Computed values

r2SCAN gives Ta in an interstitial position in AlGa3P4 [P-43m] (ordered alloy) a Bader charge of the Ta atom (defect charge +4) of 1.49 e, a Bader charge of the Ta atom (defect charge +2) of 1.13 e, a Bader charge of the Ta atom (defect charge +1) of 1.00 e, a Bader charge of the Ta atom (defect charge 0) of 0.84 e and a Bader charge of the Ta atom (defect charge -1) of 0.71 e.
r2SCAN+rVV10 gives Ta on Ge's site in Ge4SeS3 [P-1] (an ordered alloy, on the 2i site with 3 S neighbours at a mean 2.44 Å) a Bader charge of the Ta atom (defect charge +3) of 2.08 e, a Bader charge of the Ta atom (defect charge +2) of 1.83 e, a Bader charge of the Ta atom (defect charge +1) of 1.66 e and a Bader charge of the Ta atom (defect charge -2) of 1.40 e.
r2SCAN+rVV10 predicts that Ta in an interstitial position in CdMg3Te4 [P-43m] (ordered alloy) has a Bader charge of the Ta atom (defect charge +3) of 1.15 e, a Bader charge of the Ta atom (defect charge +2) of 0.87 e and a Bader charge of the Ta atom (defect charge +1) of 0.81 e.
r2SCAN gives interstitial Ta in ScAl7N8 [Cm] (an ordered alloy) (remark: this charge state isn't settled) a Bader charge of the Ta atom (defect charge +1) of 0.84 e.
r2SCAN+rVV10 predicts that Ta on Al's site in GaAlSb2 [P-4m2] (an ordered alloy) has a Bader charge of the Ta atom (defect charge +1) of 1.11 e and a Bader charge of the Ta atom (defect charge 0) of 1.00 e.